Relaxed structures from a DFT study of an N vacancy near the interface of Si3N4 on the polar faces of Al0.25Ga0.75N

They can include metastable forms and reference structures, such as a clean host or a free molecule. Learned potentials proposed many of the starting structures, and made any amorphous part.

A periodic cell (Al20Ga55H21N145Si50, charge +1), relaxed in r2SCAN:
291
Lattice="11.4786 0 0 -0.4415 11.4701 0 -0.3003 -0.2072 23.7841" pbc="T T T"
H 7.222 10.338 0.022
N 10.194 1.197 0.472
N 0.039 6.625 0.543
N 9.172 4.403 0.681
N 6.983 1.985 0.78
N 3.827 2.716 0.838
N 0.745 3.517 0.838
N 6.08 5.028 0.761
N 2.119 8.903 0.839
N 10.556 9.681 0.816
N 4.303 11.087 0.789
N 3.094 5.809 0.941
N 8.295 7.37 0.912
N 5.234 8.046 0.903
N 1.631 0.419 0.952
N 7.457 10.427 1.001
Ga 8.737 2.498 1.232
Ga 10.131 7.857 1.32
Al 9.24 10.969 1.299
Ga 6.531 0.288 1.428
Ga 3.353 0.898 1.439
Al 0.396 1.679 1.353
Ga 5.682 3.194 1.395
Ga 2.571 4.101 1.449
Ga 10.947 4.87 1.395
Ga 7.828 5.571 1.434
Al 4.756 6.273 1.441
Ga 1.786 7.053 1.368
Al 0.831 10.19 1.408
Ga 6.978 8.635 1.53
Ga 3.894 9.334 1.492
N 8.775 2.528 3.246
N 9.213 10.946 3.223
N 0.346 1.766 3.271
N 10.953 4.855 3.307
N 10.089 7.85 3.284
N 0.848 10.085 3.324
N 6.515 0.221 3.373
N 3.479 0.967 3.387
N 5.65 3.333 3.355
N 2.565 4.069 3.399
N 7.812 5.555 3.36
N 4.813 6.339 3.366
N 1.726 7.123 3.368
N 6.933 8.622 3.441
N 3.885 9.331 3.419
Ga 1.671 0.456 3.905
Ga 10.079 1.255 3.921
Ga 6.985 2.028 3.925
Ga 9.19 4.298 3.941
Al 3.032 5.84 3.915
Ga 10.531 9.658 3.914
Ga 3.891 2.77 3.98
Ga 0.794 3.534 3.953
Al 6.074 5.069 3.967
Ga -0.044 6.619 3.976
Ga 8.316 7.351 3.959
Al 5.204 8.087 4.005
Al 2.125 8.866 3.988
Ga 7.438 10.442 3.953
Ga 4.333 11.155 4.023
N 2.985 5.863 5.846
N 1.677 0.482 5.891
N 10.073 1.252 5.876
N 6.969 1.978 5.903
N 3.88 2.775 5.927
N 0.762 3.574 5.911
N 9.237 4.322 5.897
N 6.087 5.062 5.857
N -0.045 6.576 5.93
N 8.312 7.374 5.899
N 5.174 8.144 5.888
N 2.148 8.87 5.898
N 10.513 9.667 5.875
N 7.394 10.47 5.91
N 4.354 11.147 5.977
Al 6.527 0.234 6.522
Ga 3.449 0.987 6.537
Ga 0.359 1.772 6.517
Ga 8.741 2.525 6.5
Ga 5.653 3.282 6.529
Ga 2.555 4.075 6.519
Al 10.966 4.826 6.512
Ga 7.853 5.574 6.489
Ga 4.756 6.338 6.519
Al 1.704 7.108 6.478
Ga 10.089 7.876 6.501
Ga 6.957 8.657 6.492
Al 3.884 9.386 6.507
Ga 0.811 10.164 6.517
Ga 9.18 10.942 6.501
N 6.508 0.243 8.438
N 10.975 4.828 8.415
N 7.801 5.573 8.429
N 1.707 7.116 8.376
N 10.071 7.907 8.446
N 6.921 8.645 8.444
N 3.911 9.359 8.404
N 3.42 1.033 8.507
N 0.382 1.754 8.486
N 8.735 2.536 8.451
N 5.614 3.311 8.496
N 2.597 4.04 8.491
N 4.805 6.342 8.486
N 0.813 10.22 8.526
N 9.165 10.953 8.455
Ga 9.184 4.347 9.022
Ga -0.054 6.632 9.033
Ga 8.28 7.371 9.011
Al 5.2 8.115 9.041
Al 1.695 0.533 9.057
Ga 10.066 1.267 9.073
Ga 6.962 2.029 9.079
Al 3.884 2.789 9.099
Ga 0.823 3.56 9.121
Al 6.085 5.06 9.057
Ga 3.003 5.846 9.113
Ga 2.157 8.87 9.05
Ga 10.474 9.692 9.069
Ga 7.393 10.427 9.06
Ga 4.287 11.154 9.072
N 9.191 4.354 10.948
N 8.308 7.397 10.924
N 5.174 8.125 10.928
N 1.654 0.547 10.977
N 10.053 1.32 11.022
N 3.884 2.792 11.008
N 6.106 5.025 10.956
N -0.023 6.696 10.964
N 7.394 10.435 11.034
N 4.249 11.068 11.036
N 7.028 2.008 11.078
N 0.806 3.541 11.129
N 2.934 5.907 11.07
N 2.137 8.883 11.061
N 10.453 9.76 11.1
Ga 0.805 10.204 11.295
Ga 6.453 0.209 11.532
Ga 10.964 4.915 11.537
Al 0.324 1.764 11.625
Al 8.789 2.618 11.554
Ga 5.649 3.259 11.631
Ga 7.841 5.635 11.602
Ga 4.765 6.313 11.592
Ga 10.057 7.908 11.602
Ga 6.951 8.612 11.571
Ga 3.438 0.997 11.69
Al 1.65 7.159 11.735
Al 3.888 9.271 11.7
Ga 9.092 11.058 11.699
Ga 2.595 4.106 11.794
H 0.264 1.496 13.195
H 3.555 1.036 13.262
N 9.013 2.952 13.353
N 6.084 0.029 13.473
N 10.835 5.253 13.476
N 8.093 5.764 13.516
N 5.056 6.139 13.472
N 9.944 7.856 13.492
N 6.943 8.324 13.462
H 4.92 10.773 13.541
N 1.336 7.395 13.592
N 3.961 8.705 13.555
N 2.982 4.315 13.665
N 9.058 -0.038 13.771
N 5.611 3.152 13.764
H 6.588 3.433 13.926
H 0.036 4.595 13.888
Si 9.193 4.572 13.944
Si 8.353 7.426 14.017
Si 5.391 7.717 14.046
Si -0.238 6.926 14.145
Si 4.582 4.709 14.23
H 0.512 2.631 14.255
H 9.371 10.903 14.265
Si 8.949 1.71 14.51
Si 2.467 8.411 14.469
Si 7.033 11.162 14.537
Si 5.683 1.443 14.575
N 0.619 3.341 14.992
N 7.358 1.378 15.079
Si 2.219 3.897 15.125
Si 1.13 10.353 15.205
N 1.685 0.622 15.291
N 10.832 10.492 15.487
N 9.256 4.237 15.598
N 10.216 1.749 15.681
N 3.424 2.72 15.688
N 8.46 7.84 15.727
N 4.744 0.477 15.797
N 5.687 7.675 15.759
N 6.626 10.179 15.821
N -0.386 6.8 15.886
Si 0.022 0.686 16.018
Si 10.689 3.384 16.021
N 4.715 4.851 15.962
Si 3.085 1.153 16.128
N 2.842 7.965 16.133
H 9.088 5.002 16.241
N 1.962 5.242 16.249
Si 7.043 8.568 16.317
Si 9.798 7.568 16.77
Si 4.422 7.911 16.815
Si 5.306 10.85 16.829
Si 4.558 3.359 16.853
N 1.347 9.993 16.934
H 6.507 2.14 17.008
Si 0.51 5.742 17.01
Si 3.449 5.409 17.074
Si -0.328 10.146 17.171
N 4.284 9.567 17.433
N -0.373 4.18 17.457
N 5.722 2.391 17.607
Si 2.566 9.106 17.581
H 6.829 6.023 17.701
N -0.142 0.282 17.786
N 2.582 1.353 17.751
N 10.292 8.893 17.809
N 9.413 6.4 17.952
N 4.11 6.675 18.007
N 7.088 8.757 18.027
N 6.869 0.127 18.058
N 3.492 3.997 18.051
H 2.072 0.588 18.167
N 0.629 6.732 18.458
H 8.711 2.126 18.598
Si 7.941 5.965 18.663
Si 2.687 2.713 18.784
Si 7.387 10.352 18.759
N 9.668 2.188 18.932
Si 10.079 3.867 18.892
Si 5.902 1.272 19.044
Si 10.388 0.667 19.223
N 8.368 4.4 19.208
Si 10.586 6.49 19.236
N 2.166 8.792 19.285
N 9 10.662 19.356
Si 10.121 9.276 19.512
Si 6.519 8.11 19.598
Si 4.299 6.253 19.721
N 4.99 -0.101 19.831
N 1.335 3.001 19.833
Si 1.621 7.226 19.841
N 3.872 2.254 19.926
N 10.951 4.948 19.927
N 5.444 4.876 20.036
N 7.514 6.84 20.111
N 2.583 5.822 20.158
N 9.916 7.748 20.183
N 4.918 7.905 20.172
N 6.661 9.739 20.194
N 6.425 2.453 20.261
Si 7.124 4.027 20.311
N 2.156 0.295 20.365
Si 1.143 4.624 20.48
N -0.014 9.87 20.462
Si 1.733 10.036 20.48
Si 4.91 3.342 20.62
Si 3.786 0.715 20.659
Si 4.796 9.712 20.692
Si 1.136 1.571 20.91
H -0.375 10.703 20.95
N 10.997 0.923 20.974
Si 8.71 7.352 21.334
N 0.715 7.344 21.439
H 0.175 8.209 21.391
N 3.151 9.867 21.576
Si 7.28 10.078 21.791
N 8.38 0.267 22.013
N 7.348 4.314 22.046
N 0.779 4.807 22.19
N 9.556 6.007 22.219
N 8.224 8.727 22.187
H 7.576 0.814 22.346
N 4.079 0.941 22.334
N 4.495 3.637 22.263
N 5.548 10.142 22.286
Si 9.815 1.243 22.359
N 1.665 2.273 22.401
N 10.106 3.02 22.374
H 5.463 6.135 22.387
Si -0.158 6.22 22.512
Si 8.959 4.391 22.692
Si 5.756 4.746 22.791
Si 4.062 10.829 22.828
Si 3.417 2.404 22.904
Si 0.367 3.331 22.899
H 1.898 8.678 23.601
H 10.204 9.449 23.575
H 7.939 7.329 23.685
H 4.959 7.9 23.666

A periodic cell (Al20Ga55H21N145Si50, charge +2, net moment 1 μB), relaxed in r2SCAN:
291
Lattice="11.4786 0 0 -0.4415 11.4701 0 -0.3003 -0.2072 23.7841" pbc="T T T"
H 7.203 10.354 0.013
N 10.187 1.197 0.467
N 0.029 6.623 0.54
N 9.17 4.399 0.674
N 6.077 5.028 0.747
N 6.977 1.986 0.767
N 3.822 2.717 0.825
N 0.736 3.512 0.833
N 2.115 8.906 0.824
N 10.548 9.681 0.804
N 4.3 11.086 0.783
N 1.625 0.421 0.941
N 8.283 7.37 0.899
N 5.225 8.049 0.879
N 3.066 5.801 1.037
N 7.448 10.431 0.991
Ga 8.731 2.493 1.227
Al 0.379 1.668 1.349
Ga 10.109 7.865 1.315
Al 9.23 10.97 1.291
Ga 6.526 0.292 1.426
Ga 3.35 0.887 1.43
Ga 5.684 3.19 1.389
Ga 10.932 4.866 1.394
Ga 7.834 5.57 1.428
Al 4.827 6.29 1.439
Ga 1.708 7.109 1.393
Al 0.817 10.197 1.399
Ga 2.532 4.008 1.465
Ga 6.977 8.645 1.521
Ga 3.892 9.343 1.486
N 8.769 2.529 3.237
N 9.206 10.946 3.213
N 0.341 1.769 3.262
N 5.644 3.335 3.342
N 10.945 4.856 3.301
N 4.785 6.335 3.339
N 10.082 7.851 3.276
N 0.841 10.082 3.311
N 6.508 0.223 3.366
N 3.47 0.972 3.375
N 2.561 4.087 3.386
N 7.8 5.558 3.35
N 1.728 7.115 3.354
N 6.922 8.62 3.428
N 3.876 9.333 3.408
Ga 1.663 0.457 3.905
Ga 10.07 1.254 3.919
Ga 6.982 2.029 3.925
Ga 9.177 4.297 3.941
Ga 10.522 9.661 3.913
Ga 3.895 2.767 3.979
Ga 0.775 3.533 3.958
Al 6.069 5.064 3.964
Al 3.023 5.842 3.957
Ga -0.064 6.617 3.98
Ga 8.306 7.353 3.96
Al 5.195 8.098 4.002
Al 2.121 8.878 3.988
Ga 7.431 10.444 3.951
Ga 4.327 11.161 4.02
N 6.075 5.071 5.847
N 1.668 0.483 5.881
N 10.064 1.255 5.867
N 6.96 1.985 5.892
N 3.87 2.784 5.914
N 0.756 3.578 5.903
N 9.228 4.327 5.89
N 2.977 5.868 5.856
N -0.049 6.582 5.924
N 8.304 7.378 5.895
N 5.165 8.144 5.878
N 2.14 8.87 5.89
N 10.505 9.67 5.869
N 7.387 10.472 5.901
N 4.345 11.15 5.968
Al 6.522 0.239 6.516
Ga 3.438 0.992 6.531
Ga 0.348 1.772 6.517
Ga 8.733 2.528 6.501
Ga 5.646 3.287 6.53
Ga 2.546 4.074 6.529
Al 10.956 4.829 6.514
Ga 7.845 5.579 6.492
Ga 4.754 6.345 6.532
Al 1.694 7.116 6.49
Ga 10.079 7.883 6.504
Ga 6.95 8.662 6.497
Al 3.877 9.39 6.507
Ga 0.801 10.167 6.519
Ga 9.171 10.946 6.503
N 6.505 0.251 8.42
N 8.728 2.54 8.442
N 10.966 4.832 8.411
N 7.793 5.576 8.428
N 1.698 7.124 8.381
N 10.063 7.911 8.445
N 6.912 8.65 8.445
N 3.904 9.364 8.4
N 9.156 10.958 8.45
N 3.408 1.045 8.488
N 0.372 1.759 8.477
N 5.605 3.32 8.487
N 2.587 4.045 8.488
N 4.798 6.35 8.492
N 0.805 10.223 8.523
Ga 9.175 4.346 9.027
Ga -0.066 6.634 9.036
Ga 8.271 7.375 9.016
Al 5.193 8.125 9.047
Al 1.687 0.54 9.052
Ga 10.055 1.27 9.078
Ga 6.955 2.031 9.083
Al 3.878 2.794 9.099
Ga 0.812 3.562 9.122
Al 6.079 5.062 9.063
Ga 2.994 5.849 9.113
Ga 2.15 8.879 9.051
Ga 10.461 9.699 9.075
Ga 7.382 10.438 9.07
Ga 4.285 11.175 9.053
N 8.302 7.399 10.928
N 5.161 8.139 10.944
N 1.642 0.553 10.964
N 10.044 1.324 11.022
N 3.877 2.799 11.002
N 9.183 4.353 10.952
N 6.097 5.036 10.961
N -0.03 6.697 10.965
N 7.385 10.439 11.031
N 4.234 11.099 10.994
N 7.021 2.017 11.056
N 0.798 3.543 11.123
N 2.926 5.908 11.066
N 2.139 8.892 11.078
N 10.445 9.764 11.102
Ga 0.794 10.216 11.29
Ga 10.956 4.91 11.537
Ga 6.437 0.211 11.59
Al 0.314 1.765 11.623
Al 8.772 2.613 11.563
Ga 5.648 3.254 11.636
Ga 7.838 5.635 11.606
Ga 4.755 6.314 11.579
Ga 10.053 7.913 11.6
Ga 6.953 8.625 11.575
Al 3.898 9.341 11.637
Ga 3.43 1.004 11.686
Al 1.642 7.156 11.719
Ga 9.075 11.068 11.722
Ga 2.587 4.099 11.792
H 0.268 1.5 13.193
H 3.494 1.026 13.252
N 6.111 0.048 13.433
N 8.994 2.939 13.367
N 10.835 5.236 13.478
N 8.092 5.757 13.524
N 4.98 6.161 13.475
N 9.965 7.842 13.492
N 6.962 8.294 13.462
N 1.357 7.369 13.593
N 3.988 8.798 13.634
N 5.601 3.158 13.741
N 2.966 4.305 13.662
N 9.053 -0.039 13.768
H 6.576 3.429 13.925
H 0.032 4.571 13.887
Si 9.184 4.554 13.951
Si 8.379 7.413 14.023
H 4.263 9.719 14.02
Si -0.233 6.898 14.146
Si 5.467 7.659 14.077
Si 4.567 4.685 14.225
H 0.505 2.621 14.265
H 9.352 10.906 14.279
Si 5.706 1.377 14.504
Si 8.918 1.698 14.537
Si 2.389 8.388 14.537
Si 6.989 11.168 14.48
N 0.613 3.331 15.001
Si 2.214 3.882 15.128
N 7.349 1.377 15.153
Si 1.123 10.356 15.235
N 1.684 0.615 15.295
N 10.836 10.479 15.506
N 9.26 4.238 15.608
N 10.21 1.741 15.694
N 3.416 2.716 15.692
N 8.477 7.839 15.729
N 4.735 0.456 15.788
N 5.708 7.657 15.777
N 6.626 10.171 15.795
N -0.37 6.795 15.89
Si 0.015 0.681 16.024
Si 10.685 3.375 16.029
N 4.72 4.839 15.955
Si 3.096 1.144 16.124
H 9.092 5.005 16.247
N 2.847 7.955 16.155
N 1.968 5.234 16.254
Si 7.063 8.583 16.315
Si 4.564 3.34 16.845
Si 9.812 7.566 16.773
Si 4.436 7.897 16.831
Si 5.319 10.85 16.807
H 6.479 2.088 16.967
Si 0.517 5.729 17.016
N 1.359 9.991 16.954
Si 3.459 5.391 17.073
Si -0.32 10.143 17.19
N 4.301 9.554 17.434
N -0.371 4.174 17.467
N 5.725 2.367 17.599
Si 2.583 9.111 17.6
H 6.838 6.014 17.7
N -0.139 0.277 17.797
N 2.589 1.344 17.751
N 10.308 8.882 17.823
N 9.424 6.397 17.955
N 4.12 6.658 18.01
N 7.104 8.752 18.026
N 6.884 0.112 18.054
N 3.506 3.987 18.054
H 2.08 0.578 18.167
H 8.762 2.115 18.486
N 0.64 6.719 18.468
Si 7.951 5.96 18.661
Si 2.686 2.707 18.778
Si 7.399 10.345 18.758
N 9.667 2.179 18.946
Si 10.087 3.858 18.903
Si 5.929 1.258 19.027
Si 10.389 0.66 19.228
N 8.38 4.397 19.212
Si 10.593 6.486 19.239
N 2.176 8.786 19.297
N 9.008 10.651 19.367
Si 10.13 9.269 19.522
Si 6.526 8.105 19.593
Si 4.31 6.247 19.72
N 4.997 -0.099 19.827
N 1.327 2.998 19.827
Si 1.632 7.22 19.845
N 10.961 4.945 19.942
N 3.843 2.265 19.951
N 5.453 4.873 20.043
N 7.521 6.837 20.111
N 2.595 5.817 20.169
N 9.928 7.74 20.193
N 4.925 7.899 20.17
N 6.665 9.733 20.193
N 6.417 2.447 20.254
Si 7.128 4.014 20.301
N 2.162 0.288 20.368
Si 1.159 4.62 20.477
N -0.007 9.861 20.479
Si 1.739 10.032 20.489
Si 4.908 3.339 20.611
Si 3.792 0.717 20.651
Si 4.805 9.71 20.686
Si 1.141 1.567 20.902
N 11.001 0.92 20.976
H -0.368 10.696 20.963
Si 8.712 7.35 21.331
H 0.192 8.212 21.4
N 0.727 7.343 21.451
N 3.158 9.859 21.58
Si 7.286 10.072 21.787
N 8.383 0.263 22.008
N 7.354 4.303 22.04
N 0.802 4.811 22.205
N 9.559 6 22.22
N 8.229 8.721 22.191
H 7.575 0.811 22.329
N 4.088 0.937 22.331
Si 9.817 1.238 22.348
N 4.493 3.643 22.263
N 5.555 10.136 22.287
N 1.667 2.272 22.396
N 10.114 3.02 22.371
H 5.47 6.135 22.385
Si -0.161 6.22 22.5
Si 8.962 4.385 22.685
Si 5.77 4.74 22.769
Si 4.069 10.825 22.819
Si 3.419 2.397 22.886
Si 0.365 3.323 22.887
H 4.966 7.923 23.643
H 1.887 8.681 23.586
H 10.191 9.448 23.563
H 7.929 7.337 23.672

A periodic cell (Al20Ga55H21N145Si50, charge +3), relaxed in r2SCAN:
291
Lattice="11.4786 0 0 -0.4415 11.4701 0 -0.3003 -0.2072 23.7841" pbc="T T T"
H 7.215 10.345 0.017
N 10.193 1.204 0.46
N 0.035 6.637 0.535
N 9.169 4.412 0.672
N 6.077 5.034 0.749
N 6.981 1.992 0.787
N 3.827 2.723 0.834
N 0.738 3.528 0.84
N 2.118 8.912 0.831
N 10.553 9.691 0.807
N 4.3 11.1 0.786
N 8.292 7.379 0.906
N 5.231 8.055 0.896
N 1.632 0.436 0.967
N 3.083 5.812 0.966
N 7.452 10.434 0.995
Ga 8.737 2.509 1.243
Ga 10.122 7.871 1.329
Al 9.234 10.974 1.304
Ga 6.533 0.289 1.444
Al 0.376 1.697 1.362
Ga 5.682 3.205 1.407
Ga 10.938 4.883 1.404
Ga 7.829 5.583 1.438
Al 4.77 6.288 1.445
Ga 1.766 7.075 1.383
Al 0.824 10.186 1.41
Ga 3.367 0.908 1.458
Ga 2.56 4.088 1.464
Ga 6.977 8.643 1.539
Ga 3.894 9.343 1.498
N 8.775 2.532 3.243
N 9.21 10.953 3.22
N 0.344 1.769 3.267
N 10.95 4.863 3.309
N 10.088 7.858 3.284
N 0.847 10.098 3.313
N 6.514 0.229 3.378
N 3.474 0.975 3.39
N 5.649 3.34 3.355
N 2.563 4.081 3.402
N 7.808 5.564 3.357
N 4.803 6.346 3.361
N 1.725 7.129 3.364
N 6.931 8.629 3.444
N 3.884 9.34 3.417
Ga 1.667 0.463 3.93
Ga 10.076 1.255 3.935
Ga 6.985 2.034 3.942
Ga 9.183 4.306 3.95
Al 3.028 5.851 3.94
Ga 10.528 9.667 3.922
Ga 3.892 2.776 3.993
Ga 0.786 3.537 3.964
Al 6.073 5.078 3.975
Ga -0.05 6.628 3.99
Ga 8.315 7.359 3.974
Al 5.201 8.099 4.015
Al 2.125 8.879 3.994
Ga 7.44 10.448 3.969
Ga 4.332 11.16 4.038
N 1.674 0.486 5.892
N 10.074 1.253 5.883
N 6.966 1.988 5.907
N 3.879 2.78 5.931
N 0.756 3.571 5.913
N 9.23 4.327 5.898
N 6.084 5.072 5.861
N 2.98 5.873 5.86
N -0.047 6.585 5.939
N 8.313 7.381 5.911
N 5.17 8.153 5.896
N 2.145 8.879 5.894
N 10.516 9.676 5.871
N 7.4 10.477 5.918
N 4.349 11.154 5.985
Al 6.528 0.24 6.528
Ga 0.36 1.765 6.543
Ga 8.743 2.527 6.508
Ga 5.652 3.293 6.542
Ga 2.547 4.078 6.52
Al 10.96 4.828 6.514
Ga 7.851 5.582 6.502
Ga 4.758 6.349 6.528
Al 1.7 7.128 6.496
Ga 10.09 7.897 6.519
Ga 6.957 8.666 6.505
Al 3.872 9.392 6.524
Ga 0.809 10.169 6.539
Ga 9.189 10.941 6.528
Ga 3.437 0.991 6.556
N 6.512 0.249 8.433
N 10.966 4.821 8.414
N 7.798 5.58 8.447
N 1.702 7.141 8.393
N 3.895 9.366 8.421
N 3.403 1.038 8.518
N 0.39 1.736 8.511
N 8.736 2.534 8.451
N 5.61 3.328 8.51
N 2.586 4.04 8.482
N 4.804 6.354 8.498
N 10.079 7.936 8.463
N 6.92 8.651 8.457
N 0.817 10.226 8.516
N 9.184 10.945 8.479
Ga 9.176 4.339 9.026
Ga -0.068 6.632 9.009
Ga 8.294 7.385 9.012
Al 5.195 8.134 9.036
Al 1.692 0.497 9.132
Ga 10.065 1.264 9.088
Ga 6.962 2.03 9.08
Al 3.874 2.791 9.095
Ga 0.813 3.546 9.114
Al 6.081 5.076 9.073
Ga 2.992 5.846 9.071
Ga 2.128 8.911 9.111
Ga 7.403 10.44 9.067
Ga 4.287 11.173 9.058
Ga 10.524 9.719 9.153
N -0.046 6.671 10.939
N 8.329 7.401 10.931
N 5.176 8.146 10.945
N 10.046 1.32 11.035
N 3.875 2.806 11.003
N 9.171 4.34 10.959
N 6.085 5.072 11.011
N 2.926 5.883 11.03
N 7.399 10.442 11.035
N 4.238 11.099 11.006
N 1.659 0.516 11.052
N 7.019 2.021 11.058
N 0.791 3.525 11.124
N 2.139 8.888 11.124
N 10.504 9.777 11.181
Ga 10.948 4.892 11.516
Ga 4.725 6.345 11.524
Ga 6.979 8.628 11.54
Ga 6.444 0.207 11.569
Al 0.32 1.741 11.629
Al 8.772 2.599 11.568
Ga 5.647 3.259 11.605
Ga 7.86 5.646 11.598
Al 1.628 7.133 11.614
Ga 10.085 7.923 11.591
Al 3.903 9.342 11.639
Ga 3.444 1.008 11.693
Ga 9.099 11.056 11.722
Ga 2.566 4.086 11.754
Ga 0.844 10.216 11.799
H 0.22 1.47 13.208
H 3.658 1.115 13.278
N 6.097 0.042 13.411
N 8.977 2.922 13.381
N 7.044 8.259 13.43
N 10.821 5.169 13.466
N 8.079 5.752 13.538
N 1.472 7.109 13.519
N 10.066 7.773 13.492
N 4.612 6.311 13.559
N 4.061 8.709 13.619
N 5.58 3.196 13.704
N 2.903 4.274 13.669
N 9.027 -0.023 13.779
H -0.003 4.471 13.849
H 6.549 3.459 13.924
Si 9.17 4.533 13.949
Si 8.464 7.395 14.019
Si -0.15 6.792 14.127
Si 5.574 7.737 14.094
Si 4.508 4.619 14.214
Si 3.019 7.287 14.194
H 3.95 9.567 14.168
H 0.406 2.544 14.25
H 9.316 10.92 14.308
Si 5.641 1.366 14.454
Si 6.968 11.192 14.458
Si 8.876 1.692 14.554
Si 0.917 10.465 14.763
N 0.543 3.256 14.986
N 7.285 1.393 15.137
Si 2.15 3.764 15.116
N 1.604 0.629 15.343
N 10.745 10.506 15.455
N 9.23 4.232 15.612
N 3.398 2.682 15.677
N 8.556 7.87 15.715
N 4.702 0.444 15.766
N 10.131 1.711 15.771
N 5.833 7.655 15.785
N 6.637 10.175 15.768
N 4.727 4.823 15.91
N -0.326 6.721 15.877
N 3.185 7.203 15.875
Si 10.631 3.342 16.039
Si -0.039 0.663 16.07
Si 3.054 1.111 16.12
H 9.064 5.002 16.247
N 1.895 5.024 16.32
Si 7.145 8.61 16.314
N 1.422 9.701 16.583
Si 5.32 10.855 16.736
Si 4.501 3.377 16.828
Si 9.872 7.533 16.752
Si 4.491 7.823 16.789
Si 3.436 5.612 16.855
H 6.435 2.145 16.971
Si 0.478 5.652 17.04
Si -0.218 10.047 17.045
N 4.225 9.498 17.247
N 11.065 4.132 17.479
N 5.637 2.353 17.578
H 6.857 5.991 17.674
Si 2.581 9.314 17.688
N -0.021 0.173 17.803
N 2.566 1.329 17.757
N 10.393 8.852 17.786
N 9.441 6.386 17.945
N 6.817 0.096 18.03
N 3.445 4.058 18.01
N 4.175 6.657 18.027
N 7.113 8.774 18.02
H 1.842 0.694 18.08
H 8.847 2.044 18.365
N 0.652 6.688 18.464
Si 7.962 5.945 18.643
Si 7.382 10.363 18.748
Si 2.681 2.723 18.756
N 9.703 2.127 18.911
Si 10.076 3.822 18.919
Si 5.848 1.25 19.005
Si 10.435 0.616 19.222
N 8.383 4.378 19.206
Si 10.598 6.473 19.242
N 2.125 8.867 19.288
N 9.012 10.642 19.312
Si 10.142 9.274 19.464
Si 6.529 8.123 19.585
Si 4.313 6.246 19.709
N 4.945 -0.138 19.797
N 1.359 3.007 19.846
Si 1.627 7.232 19.828
N 3.891 2.248 19.872
N 10.962 4.927 19.931
N 5.454 4.861 20.012
N 7.525 6.84 20.086
N 6.41 2.439 20.214
N 2.606 5.851 20.175
N 9.91 7.75 20.158
N 4.924 7.918 20.164
N 6.659 9.753 20.186
Si 7.134 4.002 20.298
N 2.141 0.306 20.386
Si 1.165 4.633 20.487
N -0.037 9.863 20.499
Si 1.705 10.065 20.55
Si 3.775 0.718 20.639
Si 4.907 3.334 20.608
Si 4.793 9.703 20.703
Si 1.128 1.58 20.921
N 10.996 0.922 20.974
H -0.429 10.664 21.014
Si 8.709 7.355 21.328
N 0.695 7.346 21.407
H 0.157 8.212 21.367
N 3.135 9.861 21.602
Si 7.278 10.086 21.784
N 8.376 0.274 21.999
N 7.347 4.293 22.029
N 4.49 3.634 22.246
N 0.789 4.816 22.193
N 9.557 6.007 22.2
N 8.217 8.728 22.17
H 7.571 0.817 22.334
N 4.087 0.949 22.309
N 5.543 10.152 22.278
Si 9.81 1.248 22.362
N 1.66 2.275 22.412
N 10.111 3.027 22.361
H 5.463 6.123 22.357
Si -0.16 6.226 22.515
Si 8.957 4.39 22.688
Si 5.759 4.74 22.786
Si 4.062 10.838 22.833
Si 3.419 2.404 22.906
Si 0.361 3.34 22.904
H 1.904 8.683 23.595
H 10.197 9.454 23.567
H 7.932 7.34 23.68
H 4.962 7.914 23.66
